ordered Sr<sub>0.5</sub>Ca<sub>0.5</sub>Sn<sub>2</sub>Se<sub>3</sub> (space group C2/m) / r²SCAN / mean distance from Ca to its 6 nearest neighbours: 2.976 Å / mean distance from Sr to its 6 nearest neighbours: 3.105 Å
SrCa4CdSe6 (space group C2/m) / r²SCAN / mean distance from Ca to its 6 nearest neighbours: 2.973 Å / mean distance from Cd to its 6 nearest neighbours: 2.922 Å
ordered Sr<sub>0.5</sub>Ca<sub>1.5</sub>CdO<sub>3</sub> (space group C2) / HSE06 / mean distance from Ca to its 6 nearest neighbours: 2.395 Å / mean distance from Cd to its 6 nearest neighbours: 2.404 Å
ordered Ba<sub>0.25</sub>Sr<sub>0.25</sub>Ca<sub>0.5</sub>O (space group Cmmm) / HSE06 / mean distance from Ca to its 6 nearest neighbours: 2.556 Å
BaSr2Ca2Te5 (space group C2/m) / PBEsol / mean distance from Ca to its 6 nearest neighbours: 3.211 Å / mean distance from Sr to its 6 nearest neighbours: 3.294 Å
Ca<sub>2</sub>SrSSe<sub>2</sub> (space group Immm) / r²SCAN / mean distance from Ca to its 6 nearest neighbours: 2.963 Å
strontium calcium cadmium oxide SrCa<sub>2</sub>Cd<sub>3</sub>O<sub>6</sub> (space group C2/m) / HSE06 / mean distance from Ca to its 6 nearest neighbours: 2.387 Å / mean distance from Cd to its 6 nearest neighbours: 2.391 Å